Computed values

Within DFT-HSE06, the vacancy-magnesium pair (VGa–MgGa) in wurtzite GaN (most stable configuration on the diffusion path) (remark: the pair may not be bound; a rival form or path lies close; not checked against measurements) is found to have a relaxation volume (charge -4, Fermi level at the valence band top) of 9.7 Å³ and a relaxation volume (charge -4, Fermi level at the conduction band bottom) of -14.7 Å³.
Within DD-r2SCAN, Ir on Al's site in alpha-Al2O3 in R-3c (in its lowest form at each charge) (remark: not checked against measurements) is found to have a relaxation volume (charge 0) of 6.8 Å³, a slope of the formation energy with tensile biaxial strain in the (001) plane (charge 0) of -189 meV/% and a slope of the formation energy with tensile strain under uniaxial stress along [100] (charge 0) of -67 meV/%.
Within DFT-r2SCAN, Co on Si's site in Mo3Si in Pm-3n (remark: it's magnetic in only some functionals) is found to have a relaxation volume (216-site supercell) of -0.2 Å³, a distance from the defect atom to the nearest Mo atom of 2.72 Å, a Bader charge of the Co defect atom of -0.40 e and a local magnetic moment of the Co defect atom along the cell's of 1.58 μB.
Within RPBE, a germanium-vacancy complex (VRu–GeRu) in hexagonal close-packed Ru (most stable configuration on the diffusion path) (remark: a rival form or path lies close; the same calculation in PBEsol missed its lab check) is found to have a relaxation volume of -2.9 Å³.
Within DD-r2SCAN, the oxygen-vacancy pair (O_{i}–v_{Si}) in diamond cubic Si (most favourable atomic arrangement for each defect charge) is found to have a relaxation volume (charge +1, Fermi level at the valence band top) of -4.8 Å³, a relaxation volume (charge +1, Fermi level at the conduction band bottom) of -7.5 Å³, a slope of the formation energy with tensile biaxial strain in the (001) plane (charge +1, Fermi level at the valence band top, minimum over orientations) of -17 meV/%, a slope of the formation energy with tensile biaxial strain in the (001) plane (charge +1, Fermi level at the valence band top, maximum over orientations) of 147 meV/%, a slope of the formation energy with tensile strain under uniaxial stress along [110] (charge +1, Fermi level at the valence band top, minimum over orientations) of -8 meV/% and a slope of the formation energy with tensile strain under uniaxial stress along [110] (charge +1, Fermi level at the valence band top, maximum over orientations) of 126 meV/%.
Within DFT-PBEsol, Ru on Rh's site next to a vacancy of Rh in Rh in Fm-3m (in the lowest form on its migration path) (remark: a rival form or path lies close; this method missed its lab check) is found to have a relaxation volume of -5.0 Å³.
Within DFT-r2SCAN, Ge on Zr's site next to a vacancy of O in monoclinic ZrO2 in P21/c (in its lowest form at each charge) (remark: not checked against measurements) is found to have a relaxation volume (charge 0) of 3.0 Å³, a slope of the formation energy with tensile biaxial strain in the (001) plane (charge 0) of -26 meV/% and a slope of the formation energy with tensile strain under uniaxial stress along [100] (charge 0) of 8 meV/%.
Within DFT-r2SCAN, interstitial S in β-Si3N4 in P63/m (in the lowest form on its migration path) (remark: not checked against measurements) is found to have a relaxation volume (charge 0) of 4.8 Å³.
A tin substitutional on aluminum (SnAl) in theta-Al2Cu in #140 was studied in RPBE (remark: not checked against measurements), where its relaxation volume equals 9.4 Å³, its slope of the formation energy with tensile biaxial strain in the (001) plane equals -56 meV/% and its slope of the formation energy with tensile strain under uniaxial stress along [100] equals -18 meV/%.
Within DFT-r2SCAN, C bound to a monovacancy in Pd in #225 (nearest neighbors of C: 5 Pd) (remark: run without spin, though r2SCAN would give the crystal moments; rough, from a coarse k-mesh) is found to have a relaxation volume of 2.8 Å³.
The oxygen-hydrogen pair (O_{i}–H_{i}) in InGaZnO4 (indium gallium zinc oxide) in #10 (cation-ordered phase, lowest-total-energy configuration at each defect charge) was studied in DFT-HSE06 (remark: the pair may not be bound; not checked against measurements), where its relaxation volume (charge +2, Fermi level at the valence band top) equals 23.2 Å³ and its relaxation volume (charge +2, Fermi level at the conduction band bottom) equals 30.6 Å³.
Within RPBE, a platinum substitutional on molybdenum (PtMo) in alpha-MoSi2 (remark: not checked against measurements) is found to have a relaxation volume of 3.0 Å³, a slope of the formation energy with tensile biaxial strain in the (001) plane of -102 meV/% and a slope of the formation energy with tensile strain under uniaxial stress along [100] of -38 meV/%.
The oxygen-titanium pair (O_{i}–Ti_{Hf}) in HfO2 (hafnium oxide) in #29 (most favourable atomic arrangement for each defect charge) was studied in DD-r2SCAN (remark: not checked against measurements), where its relaxation volume (charge 0) equals 3.6 Å³, its slope of the formation energy with tensile biaxial strain in the (001) plane (charge 0) equals -6 meV/% and its slope of the formation energy with tensile strain under uniaxial stress along [100] (charge 0) equals -34 meV/%.
The hydrogen-hydrogen pair (H_{i}–H_{i}) in diamond-cubic Ge in #227 (most favourable atomic arrangement for each defect charge) was studied in DFT-HSE06, where its relaxation volume (charge 0) equals 6.2 Å³, its slope of the formation energy with tensile biaxial strain in the (001) plane (charge 0, minimum over orientations) equals -39 meV/%, its slope of the formation energy with tensile biaxial strain in the (001) plane (charge 0, maximum over orientations) equals -35 meV/%, its slope of the formation energy with tensile strain under uniaxial stress along [110] (charge 0, minimum over orientations) equals -19 meV/% and its slope of the formation energy with tensile strain under uniaxial stress along [110] (charge 0, maximum over orientations) equals -17 meV/%.
The lithium-fluorine pair (LiZn–FO) in wurtzite ZnO in #186 (most favourable atomic arrangement for each defect charge) was studied in DFT-r2SCAN (remark: not checked against measurements), where its relaxation volume (charge 0) equals 0.0 Å³, its slope of the formation energy with tensile biaxial strain in the (001) plane (charge 0) equals -9 meV/%, its slope of the formation energy with tensile strain under uniaxial stress along [100] (charge 0, minimum over orientations) equals -5 meV/% and its slope of the formation energy with tensile strain under uniaxial stress along [100] (charge 0, maximum over orientations) equals 2 meV/%.
Within DFT-r2SCAN, interstitial Cl in wurtzite BeO in P63mc (in the lowest form on its migration path) (remark: a rival form or path lies close; not checked against measurements) is found to have a relaxation volume (charge -1, Fermi level at the valence band top) of 27.8 Å³ and a relaxation volume (charge -1, Fermi level at the conduction band bottom) of 19.9 Å³.
Within DFT-r2SCAN, a copper substitutional on yttrium (CuY) in cubic Y2O3 (most favourable atomic arrangement for each defect charge) (remark: not checked against measurements) is found to have a relaxation volume (charge 0) of -12.2 Å³.
A nickel substitutional on titanium (NiTi) in C54 TiSi2 in #70 was studied in DFT-r2SCAN (remark: not checked against measurements), where its relaxation volume equals -5.3 Å³, its slope of the formation energy with tensile biaxial strain in the (001) plane equals 90 meV/% and its slope of the formation energy with tensile strain under uniaxial stress along [100] equals 66 meV/%.
Within DFT-HSE06, O on C's site next to interstitial C in C in Fd-3m (in its lowest form at each charge) is found to have a relaxation volume (charge 0) of 9.6 Å³, a slope of the formation energy with tensile biaxial strain in the (001) plane (charge 0, minimum over orientations) of -498 meV/%, a slope of the formation energy with tensile biaxial strain in the (001) plane (charge 0, maximum over orientations) of -496 meV/%, a slope of the formation energy with tensile strain under uniaxial stress along [110] (charge 0, minimum over orientations) of -451 meV/% and a slope of the formation energy with tensile strain under uniaxial stress along [110] (charge 0, maximum over orientations) of -42 meV/%.
Within DFT-HSE06, the hydrogen-aluminum pair (H_{i}–Al_{Zr}) in ordered Hf0.5Zr0.5O2 in #7 (ordered alloy, lowest-energy configuration for each charge state) (remark: not checked against measurements) is found to have a relaxation volume (charge 0) of -0.9 Å³, a slope of the formation energy with tensile biaxial strain in the (001) plane (charge 0) of 34 meV/% and a slope of the formation energy with tensile strain under uniaxial stress along [100] (charge 0) of -58 meV/%.
A vacancy of C next to interstitial H in 4H-SiC in P63mc (in its lowest form at each charge) was studied in DFT-r2SCAN (remark: not checked against measurements), where its relaxation volume (charge 0) equals 1.6 Å³, its slope of the formation energy with tensile biaxial strain in the (001) plane (charge 0) equals 48 meV/%, its slope of the formation energy with tensile strain under uniaxial stress along [100] (charge 0, minimum over orientations) equals -42 meV/% and its slope of the formation energy with tensile strain under uniaxial stress along [100] (charge 0, maximum over orientations) equals 141 meV/%.
Within DFT-HSE06, F on O's site next to a vacancy of Ga in beta-Ga2O3 in C2/m (in its lowest form at each charge) (remark: not checked against measurements) is found to have a relaxation volume (charge -2, Fermi level at the valence band top) of -0.3 Å³, a relaxation volume (charge -2, Fermi level at the conduction band bottom) of -15.2 Å³, a slope of the formation energy with tensile biaxial strain in the (001) plane (charge -2, Fermi level at the valence band top) of 162 meV/% and a slope of the formation energy with tensile strain under uniaxial stress along [100] (charge -2, Fermi level at the valence band top) of -58 meV/%.
A cobalt substitutional on silicon (CoSi) in NbSi2 (niobium silicide) in #180 was studied in DFT-r2SCAN, where its relaxation volume (243-site supercell) equals 0.9 Å³, its distance from the defect atom to the nearest Si atom equals 2.50 Å, its Bader charge of the Co defect atom equals -0.18 e and its local magnetic moment of the Co defect atom along the cell's equals 1.61 μB.
Within DFT-r2SCAN, substitutional magnesium (MgMo) in bcc Mo (remark: the same calculation in PBEsol missed its lab check) is found to have a relaxation volume of 0.7 Å³, a slope of the formation energy with tensile biaxial strain in the (110) plane of -13 meV/% and a slope of the formation energy with tensile strain under uniaxial stress along [100] of -6 meV/%.
Interstitial N in Al3Zr in I4/mmm (D023 structure) was studied in DFT-r2SCAN (remark: another form has nearly the same energy), where its relaxation volume (200-site supercell) equals 5.3 Å³, its distance from the defect atom to the nearest Al atom equals 2.00 Å and its Bader charge of the N defect atom equals -2.75 e.
Within DFT-HSE06, the hydrogen-silicon pair (H_{i}–Si_{In}) in CuAu-I ordered In0.5Ga0.5As in #115 (ordered alloy, lowest-energy configuration for each charge state) (remark: not checked against measurements) is found to have a relaxation volume (charge 0) of -12.2 Å³, a slope of the formation energy with tensile biaxial strain in the (001) plane (charge 0) of 46 meV/%, a slope of the formation energy with tensile strain under uniaxial stress along [100] of the tetragonal cell (charge 0, minimum over orientations) of 18 meV/% and a slope of the formation energy with tensile strain under uniaxial stress along [100] of the tetragonal cell (charge 0, maximum over orientations) of 28 meV/%.
Within DD-r2SCAN, the vacancy-silicon pair (VLa–SiLa) in A-La2O3 (most favourable atomic arrangement for each defect charge) (remark: not checked against measurements) is found to have a relaxation volume (charge -2, Fermi level at the valence band top) of -4.3 Å³, a relaxation volume (charge -2, Fermi level at the conduction band bottom) of -5.2 Å³, a slope of the formation energy with tensile biaxial strain in the (001) plane (charge -2, Fermi level at the valence band top) of 210 meV/%, a slope of the formation energy with tensile strain under uniaxial stress along [100] (charge -2, Fermi level at the valence band top, minimum over orientations) of 20 meV/% and a slope of the formation energy with tensile strain under uniaxial stress along [100] (charge -2, Fermi level at the valence band top, maximum over orientations) of 50 meV/%.
The V_Ru–H complex in intermetallic RuTi in #221 (H coordinated by 1 Ru and 4 Ti) was studied in DFT-r2SCAN (remark: rough, from a coarse k-mesh), where its relaxation volume equals -1.6 Å³.
Within DFT-r2SCAN, the vacancy-magnesium pair (VO–MgSi) in quartz (SiO2) in #154 (most favourable atomic arrangement for each defect charge) (remark: not checked against measurements) is found to have a relaxation volume (charge -1, Fermi level at the valence band top) of 16.2 Å³ and a relaxation volume (charge -1, Fermi level at the conduction band bottom) of 1.3 Å³.
Within DFT-r2SCAN, the vacancy-boron pair (VAl–BAl) in wurtzite AlN in #186 (most stable configuration on the diffusion path) (remark: a rival form or path lies close; not checked against measurements) is found to have a relaxation volume (charge -3, Fermi level at the valence band top) of -3.1 Å³ and a relaxation volume (charge -3, Fermi level at the conduction band bottom) of -23.4 Å³.
Substitutional iridium (IrW) in W in #229 was studied in DFT-r2SCAN, where its relaxation volume (216-site supercell) equals -1.3 Å³, its distance from the defect atom to the nearest W atom equals 2.77 Å and its Bader charge of the Ir defect atom equals -1.32 e.
A silicon-vacancy complex (VNb–SiNb) in body-centered cubic Nb (most stable configuration on the diffusion path) was studied in DFT-PBEsol (remark: this method missed its lab check), where its relaxation volume equals -13.5 Å³.